{"formula": "KNaNpBr6", "sg": "P-31c, no. 163", "xc": "r2SCAN+rVV10", "μ_0M [T]": 0.11}